Ca1 O6 Pb1 Sr1 Ti1 [I$\bar{4}$], biaxially strained by -2.25% in the (001) plane by r2SCAN -> total energy per atom referenced to zero strain 11.16 meV per atom, average in-plane stress (σ$_{xx}$ + σ$_{yy}$)/2 (tensile > 0) -6.405 GPa
Cd1 Hg2 S4 Zn1 [Cm], shear strain of +1.5% between the [010] and [100] directions by PBEsol -> total energy per atom referenced to zero strain 0.272 meV per atom, shear stress 0.212 GPa
palladium(II) selenide [P4$_2$/m], biaxially strained by +1.5% in the (001) plane by PBE -> total energy per atom referenced to zero strain 3.404 meV per atom, average in-plane stress (σ$_{xx}$ + σ$_{yy}$)/2 (tensile > 0) 1.794 GPa
ferroelectric orthorhombic zirconium dioxide, +1.2% uniaxial deformation along [100] by PBEsol -> total energy per atom referenced to zero strain 1.472 meV per atom, uniaxial stress σ (positive in tension) 3.481 GPa
Al1 As1 In1 Sb1 [Pmm2], biaxially strained by +1.5% in the (100) plane by PET-OMAD-S (machine-learned potential) -> total energy per atom referenced to zero strain 3.793 meV per atom, average in-plane stress (σ$_{xx}$ + σ$_{yy}$)/2 (tensile > 0) 1.426 GPa
Cd3 Mg1 S4 [Amm2], under uniaxial strain of -4.5% in the [001] direction, other dimensions fixed by PBE -> total energy per atom referenced to zero strain 11.75 meV per atom, uniaxial stress σ (positive in tension) -3.157 GPa
Ag7 Au1 In1 Sn1 [Pm], -0.8% uniaxial deformation along [001] by SevenNet-0 (machine-learned potential) -> total energy per atom referenced to zero strain 0.213 meV per atom, uniaxial stress σ (positive in tension) -0.443 GPa
NbMo3As4 [Pm], +1% biaxial strain in the (001) plane by PET-MAD-S 1.6 (machine-learned potential) -> total energy per atom referenced to zero strain 1.868 meV per atom, average in-plane stress (σ$_{xx}$ + σ$_{yy}$)/2 (tensile > 0) 1.786 GPa